DFT results

Compound & Space group & Case & Theory & Remark & Energy of substitution [eV] \\
\hline
Au2InSn3 & P-6m2, hexagonal & gold-site mercury (Hg_{Au}) (next to 1 Au, 1 In and 6 Sn), sublattice concentration 1/12 & mBEEF & doubtful: it includes the strain energy of another functional's geometry & 0.83 \\
Mg2C3 & C2/m, monoclinic & magnesium-site silver (Ag_{Mg}), sublattice concentration 1/24 & r²SCAN & - & 2.97 \\
pyrite-type GeN2 & - & nitrogen-site selenium (Se_{N}), sublattice concentration 1/16 & LDA & - & 6.20 \\
IrPtNi2Al4 & Cm & Cu substituting for Ni (next to 8 Al, 4 Ir, 1 Ni and 1 Pt), 1 in 8 & r²SCAN & - & 0.68 \\